Simulation summary

HgZn3S2Se2 (space group No. 6), +1% uniaxial strain along [100] | DFT (PBEsol) (remark: without LO-TO splitting) | ω_max(Γ): 317 1/cm
K2YBiSe4 (space group P2/m) | PET-OMat-S (machine-learned potential) | Voigt–Reuss–Hill shear modulus: 20.97 GPa | VRH-averaged elastic modulus E: 52.04 GPa | highest Γ-point phonon frequency of the simulation cell: 183.1 1/cm | VRH Poisson's ratio: 0.241 | polycrystalline P-wave velocity: 3.613 km/s | transverse elastic wave velocity in the polycrystal: 2.110 km/s
Rb2PdHg2Cl8 (space group No. 12), +0.75% shear strain between [010] and [001] | DFT (r2SCAN) | min. optical phonon freq. at Γ (imag. as negative): 19.60 1/cm | mean electronic dielectric constant ε_∞: 3.194 | orientationally averaged refractive index in the long-wavelength limit: 1.787
Au2AgZn (space group No. 123), at 4 GPa | MS-B86bl | volume per atom: 15.8 Å³/atom
YCuOS (space group No. 129), on the lattice of YCuOSe | DFT (PBEsol) | calculated bandgap: 1.19 eV
W3N (space group No. 182) | WC | calculated bandgap: 0.00 eV
NbCoRuSi2 (space group No. 119) | WC | density of electronic states g(E) within roughly 0.2 eV on either side of the Fermi level: 0.612 states/eV per atom
GaAl3N4 (space group No. 12) | AM05 (remark: doubtful: it includes the strain energy of another functional's geometry) | formation energy: -1.11 eV/atom
CdZnAl2In2O8 (space group No. 8) | r²SCAN+rVV10 | alloy formation enthalpy from the R3m parent compounds CdZnIn4O8 and CdZnAl4O8: 71.65 meV/atom
W2TiMoTe8 (space group No. 187), +0.75% uniaxial strain along [11-20] | rVV10 (remark: without LO-TO splitting) | ω_max(Γ): 267 1/cm
Ti6Zn2C (space group P4/mmm) | hybrid DFT (HSE06) | volume per atom: 15.1 Å³/atom
Ca2In4SO7 (space group No. 160) | r²SCAN+D3(BJ)-ATM | volume per atom: 14.9 Å³/atom